Simulation summary

Crystal & Symmetry & Case & Theory & Remark & Ionization energy [eV] \\
\hline
Sn2SiGe3(100) surface & I-4m2 & H-capped slab of thickness 8.4 Å & r2SCAN+D3(BJ) & - & 4.50 \\
KScTi2O6 & C2/c & (001) surface, 8.8 Å film & PBEsol & - & 5.93 \\
wolframite-type magnesium molybdate(110) surface & - & film 10.9 angstroms in thickness & HSE06 & - & 8.73 \\
BaMg2Bi2(101) surface & I4/mmm & film 17.6 angstroms in thickness & PBEsol & - & 4.20 \\
ordered Ga0.8Al0.2As0.6Sb0.4(11-20) surface & R3m & film 4.1 angstroms in thickness & r2SCAN & - & 5.37 \\
boron monoselenide & P-3m1 & 2D sheet, 3 layers thick & HSEsol & - & 5.76 \\
CsInVCl6(11-20) surface & P312 & film 6.5 angstroms in thickness & r2SCAN+rVV10 & not the ground state & 5.01 \\
BaAlSnH(11-20) surface & P3m1 & film 4.6 angstroms in thickness & r2SCAN & - & 3.72 \\
LaZnPS(11-20) surface & R-3m & film 4.3 angstroms in thickness & HSE06 & - & 5.06 \\
MgAg2TiSe4(100) surface & I-4 & film 14.8 angstroms in thickness & HSE06 & - & 6.59 \\
ordered CdSn0.5Ge0.5As2(100) surface & I-4 & film 6.0 angstroms in thickness & HSE06 & - & 4.94 \\
Ag2HfCl6 & - & neutral vacant hafnium site (Va_Hf) in a sheet, periodic cell with 36 atoms & HSE06 & - & 6.98 \\
alpha-osmium tetraphosphide(010) surface & - & film 9.3 angstroms in thickness & r2SCAN & - & 5.61 \\
Ba2CoB2O6 & C2/m & (010) surface, 7.9 Å film & PBEsol & not the ground state & 3.82 \\
AlIn2Se3 & P1 & 2D sheet, layer count 1 & TM & - & 6.00 \\
AlBN2(010) surface & Pc & film 5.6 angstroms in thickness & r2SCAN+rVV10 & - & 5.25 \\
Na3CoO2(100) surface & P4_2/mnm & film 4.6 angstroms in thickness & HSE06 & - & 3.24 \\
Pb2GeBr6 & P-31m & 2D sheet, 2 layers thick & SG4 & - & 6.36 \\
KO3I(010) surface & P2_1/m & film 9.6 angstroms in thickness & PBEsol & - & 6.49 \\
CaAl2Te4 & - & (100) film, about 12 Å thick (on the ordered crystal's own axes), with S for the outermost Te & r2SCAN & - & 6.08 \\
GaAlSeS & P-3m1 & sheet, 2 layers & HISS & - & 7.09 \\
Si2Se & - & neutral Si-on-Se antisite in a sheet, 24-atom cell & SCAN & - & 5.17 \\
Cs2WO2F4(010) surface & C2/m & film 12.3 angstroms in thickness & r2SCAN+rVV10 & - & 5.88 \\
MgNb2S4(001) surface & Pnnm & film 5.0 angstroms in thickness & TASK & - & 4.43 \\